Computed values

crystal, space group, system, theory, remark, result, experiment
Ti3Mo2Pd, P4/mmm, -, BLYP, doubtful: it includes the strain energy of another functional's geometry, formation energy per atom -0.31 eV per atom, -
CaPdNiP2, I-4m2, +3.6% strain applied along the [001] axis, HSE, -, "D(E) averaged from about 0.2 eV below to about 0.2 eV above E_F 0.338 states/eV per atom; strain energy per atom 11.24 meV atom⁻¹; uniaxial stress (+ tensile, − compressive) 6.243 GPa", -
RhSi2, Fm-3m, -, PET-OMAD-S (machine-learned potential), -, Hill-averaged shear modulus G_H 35.55 GPa; Young's modulus (Voigt–Reuss–Hill average) 99.50 GPa; elastic stiffness coefficient c11 192.0 GPa; elastic stiffness coefficient c12 151.8 GPa; elastic stiffness coefficient c44 52.08 GPa; Voigt-Reuss-Hill Poisson ratio ν_VRH 0.400, -
ordered Cu2Te0.5Se2.5, I4/m, -, r²SCAN, -, D(E) averaged from about 0.2 eV below to about 0.2 eV above E_F 0.500 states/eV per atom; Hill-averaged shear modulus G_H 35.90 GPa; Young's modulus (Voigt–Reuss–Hill average) 94.46 GPa; elastic stiffness coefficient c11 144.7 GPa; elastic stiffness coefficient c12 59.25 GPa; elastic stiffness coefficient c13 54.69 GPa, -
Ag3TeF, R3, -, PBEsol+D3, doubtful: it relaxed to a cell whose proportions differ from the given one's by over 8%, calculated VBM–CBM gap 0.00 eV, -
pyrite-type SnO2, -, -, N12, without LO-TO splitting, highest optical phonon frequency at Γ 641 1/cm, "SnO2 (rutile, P42/mnm): highest zone-centre phonon = 776 cm⁻¹ (single crystal, B2g, Raman)"
Sr2SiO4, P21/m, -, AM05, -, atomic volume 14.8 Å³ per atom, -
W2Mo2S7Se, P3m1, -, r2SCAN+D3(BJ), -, lowest optical phonon frequency at Γ (imaginary shown as negative) 18.03 1/cm, -
CrNi4, I4/m, -, SevenNet-l3i5 (machine-learned potential), -, frequency of the highest optical mode at Γ in the computed cell 305.9 1/cm, -
ZnSnS3, R-3, -, r²SCAN, without LO-TO splitting, highest optical phonon frequency at Γ 359 1/cm, -
NaSrZnBi, F-43m, -, HSEsol, -, calculated VBM–CBM gap 0.39 eV, -
TaNbRu4Ir2, I4/mmm, -, SevenNet-0 (machine-learned potential), without LO-TO splitting, highest optical phonon frequency at Γ 177 1/cm, -
NbNiCuAl, F-43m, -, GGA-PBEsol, -, atomic volume 13.4 Å³ per atom, -
ZrTiC, P-62m, -, LAK, doubtful: it includes the strain energy of another functional's geometry, formation energy per atom -0.31 eV per atom, -
Sr4InGa5Si2, Imm2, -, GAM, -, D(E) averaged from about 0.4 eV below to about 0.4 eV above E_F 0.503 states/eV per atom, -
YPbGe, Pm, -, HSE, -, atomic volume 24.8 Å³ per atom, -